First-principles data

F-43m InSb(100) on Fm-3m SrTe(100) by r2SCAN+rVV10 -> work of separation 0.627 J/m², shortest nearest-neighbour distance across the interface 3.30 Å, interface dipole 1.09 eV
Pm3̄m Na₃OCl(100)/Fm3̄m SrSe(100) by r2SCAN+rVV10 -> work of separation 1.42 J/m², shortest nearest-neighbour distance across the interface 2.40 Å, interface dipole -0.509 eV
R-3m Bi2Se3(0001) on Pnnm InS(010), fit 2 by r2SCAN+rVV10 -> work of separation 0.242 J/m², shortest nearest-neighbour distance across the interface 3.38 Å, interface dipole -0.160 eV
P4̄3n Ag₃PO₄(110)/Fm3̄m PbSe(110) by r2SCAN+rVV10 -> work of separation 1.02 J/m², shortest nearest-neighbour distance across the interface 2.45 Å, interface dipole 0.181 eV
I4₁/amd Sn(100)/Fd3̄m TiW(110) [bcc (110)] by r2SCAN+rVV10 -> work of separation 3.00 J/m², shortest nearest-neighbour distance across the interface 2.83 Å, contact potential -0.501 eV
Fm3̄m SrF₂(111)/P6₃/mmc SrIn₂P₂(0001) by r2SCAN+rVV10 -> work of separation 0.409 J/m², shortest nearest-neighbour distance across the interface 3.30 Å, interface dipole -0.263 eV
Pnma Ca₃AsN(110)/P6₃/mmc WSe₂(0001) by r2SCAN+rVV10 -> work of separation 0.468 J/m², shortest nearest-neighbour distance across the interface 3.10 Å, interface dipole -1.55 eV
Fm-3m Pd(100) on Fm-3m Tl2PtCl6(100), fit 3 by r2SCAN+rVV10 (remark: this method failed a lab check: work of separation) -> work of separation 0.913 J/m²
RuAl(110) on ZrO₂(111) (baddeleyite structure) by r2SCAN+rVV10 (remark: this method failed a lab check: a work of adhesion's change between two substrates) -> work of separation 1.54 J/m², Wad (capped at 2γ_metal) 1.54 J/m², wetting angle 115 deg
Fm3̄m Na₂Se(111)/P6₃/mmc Li₃P(0001) by r2SCAN+rVV10 -> work of separation 0.481 J/m², shortest nearest-neighbour distance across the interface 2.50 Å, interface dipole -0.199 eV
Pnnm FeAs₂(101)/Amm2 BaTiO₃(100) by r2SCAN+rVV10 -> work of separation 1.26 J/m², shortest nearest-neighbour distance across the interface 1.90 Å, interface dipole 0.495 eV
Im3̄m Ta(110)/Fd3̄m ZrMo₂(111), coincidence cell 2 by r2SCAN+rVV10 -> work of separation 5.75 J/m², shortest nearest-neighbour distance across the interface 2.57 Å, contact potential 0.261 eV
Pnma ScAlO₃(100)/I4/mmm Ba₂HfS₄(001) by r2SCAN+rVV10 -> work of separation 1.17 J/m², shortest nearest-neighbour distance across the interface 2.56 Å, interface dipole 1.24 eV
P6̄m2 MoC(101̄1)/Fm3̄m Cu(111), coincidence cell 2 by r2SCAN+rVV10 -> work of separation 3.17 J/m², shortest nearest-neighbour distance across the interface 2.12 Å, contact potential -0.964 eV
Pm3̄m ScAl₃(111)/P3̄m1 ZrSe₂(0001) by r2SCAN+rVV10 (remark: this method failed a lab check: work of separation) -> work of separation 0.708 J/m²
R-3m Ba3V2O8(01-12) on Pmc21 AlInN2(100) [wurtzite (11-20)] by r2SCAN+rVV10 -> work of separation 1.13 J/m², shortest nearest-neighbour distance across the interface 1.89 Å, interface dipole -2.20 eV
I4₁/amd HfSiO₄(101)/F4̄3m GaAs(110) by r2SCAN+rVV10 -> work of separation 0.512 J/m², shortest nearest-neighbour distance across the interface 2.00 Å, interface dipole -0.311 eV
Pa3̄ MgTe₂(100)/Cmc2₁ Si₂N₂O(110) by r2SCAN+rVV10 -> work of separation 1.22 J/m², shortest nearest-neighbour distance across the interface 2.03 Å, interface dipole -0.507 eV
Pm-3m Sr3SnO(110) on Imm2 Cu2SnTe3(010) by r2SCAN+rVV10 -> work of separation 1.27 J/m², shortest nearest-neighbour distance across the interface 2.84 Å, contact potential -2.60 eV
I4/mmm MoSi₂(101)/Pnma Pt₂Ge₃(100) by r2SCAN+rVV10 -> work of separation 2.65 J/m², shortest nearest-neighbour distance across the interface 2.25 Å, contact potential 0.361 eV
P6₃/mmc Be(0001)/Pm3̄m Ti₃InN(111) by r2SCAN+rVV10 -> work of separation 3.67 J/m², shortest nearest-neighbour distance across the interface 2.28 Å, contact potential 0.836 eV
P6₃mc AlN(101̄0)/P4₂/mnm SnO₂(110), coincidence cell 3 by r2SCAN+rVV10 -> work of separation 1.80 J/m², shortest nearest-neighbour distance across the interface 1.74 Å, interface dipole -1.19 eV
Fm3̄m Ag(100)/Pnma IrGe(001) by r2SCAN+rVV10 -> work of separation 2.16 J/m², shortest nearest-neighbour distance across the interface 2.52 Å, contact potential -0.434 eV
Pm3̄m CoAl(110)/Fm3̄m Co(110) by r2SCAN+rVV10 -> work of separation 4.25 J/m², shortest nearest-neighbour distance across the interface 2.29 Å, contact potential 0.378 eV
Im-3m Ta(111) on R-3m RbDyS2(0001) by r2SCAN+rVV10 (remark: this method failed a lab check: work of separation) -> work of separation 0.299 J/m²
C2/m Al₂O₃(100)/P4₂/mnm TiO₂(100) by r2SCAN+rVV10 -> work of separation 0.812 J/m², shortest nearest-neighbour distance across the interface 1.85 Å, interface dipole -0.527 eV
Fm3̄m K₂Pt(110)/R3̄m KSmS₂(0001) by r2SCAN+rVV10 -> work of separation 0.582 J/m², shortest nearest-neighbour distance across the interface 3.00 Å, interface dipole 1.75 eV
Pm3̄m SrTiO₃(100)/I4̄ Hg₂GeSe₄(001) by r2SCAN+rVV10 -> work of separation 0.632 J/m², shortest nearest-neighbour distance across the interface 2.24 Å, interface dipole 0.248 eV
Im3̄m W(110)/Pmmn Cu₃Ge(100) by r2SCAN+rVV10 -> work of separation 3.90 J/m², shortest nearest-neighbour distance across the interface 2.48 Å, contact potential 0.122 eV
Fm3̄m Au(111)/I4/mmm Ca₂ZnN₂(110), coincidence cell 2 by r2SCAN+rVV10 (remark: this method failed a lab check: work of separation) -> work of separation 1.28 J/m²
Pt(111) on SnO₂(110) (rutile type) by r2SCAN+rVV10 (remark: this method failed a lab check: a work of adhesion's change between two substrates) -> work of separation 1.66 J/m², Wad (capped at 2γ_metal) 1.66 J/m², wetting angle 102 deg
Fd3̄m LaPt₂(111)/P6₃/mmc Mg(0001) by r2SCAN+rVV10 -> work of separation 2.16 J/m², shortest nearest-neighbour distance across the interface 2.72 Å, contact potential 0.0771 eV